First-principles data

Crystal & Space group & Case & Functional & Remark & Result \\
\hline
barium scandium oxide (Ba$_2$Sc$_2$O$_5$) & P4/mmm & holes & HSE06 with spin–orbit coupling & - & maximum power factor per unit relaxation time (PF/τ) at 300 K 8.7 ×10¹⁰ W/(m K² s); maximum power factor per unit relaxation time (PF/τ) at 600 K 26 ×10¹⁰ W/(m K² s); maximum power factor per unit relaxation time (PF/τ) at 900 K 43 ×10¹⁰ W/(m K² s) \\
calcium silver gallium fluoride (CaAgGaF$_6$) & P-31c & holes & HSE06 with spin–orbit coupling & The holes are so heavy that they may hop rather than move in bands, which the calculation assumes & maximum power factor per unit relaxation time (PF/τ) at 300 K 14 ×10¹⁰ W/(m K² s); maximum power factor per unit relaxation time (PF/τ) at 600 K 12 ×10¹⁰ W/(m K² s) \\
GaAl$_2$(PO$_4$)$_3$ & C2 & holes & HSE06 with spin–orbit coupling & The holes are so heavy that they may hop rather than move in bands, which the calculation assumes & maximum power factor per unit relaxation time (PF/τ) at 300 K 10 ×10¹⁰ W/(m K² s); maximum power factor per unit relaxation time (PF/τ) at 600 K 11 ×10¹⁰ W/(m K² s); maximum power factor per unit relaxation time (PF/τ) at 900 K 11 ×10¹⁰ W/(m K² s) \\
tungsten telluride (WTe$_2$) & P-6m2 & electrons & r²SCAN with spin–orbit coupling & The undoped crystal's own electrons and holes change the coefficient by 10 μV/K or more up to 10¹⁹ per cm³ at 900 K, and the second set's often at heavier doping and lower temperature too. Those values hang on the gap, and on giving electrons and holes the same relaxation time. r2SCAN usually makes a gap too narrow & maximum power factor per unit relaxation time (PF/τ) at 300 K 21 ×10¹⁰ W/(m K² s); maximum power factor per unit relaxation time (PF/τ) at 600 K 50 ×10¹⁰ W/(m K² s); maximum power factor per unit relaxation time (PF/τ) at 900 K 70 ×10¹⁰ W/(m K² s) \\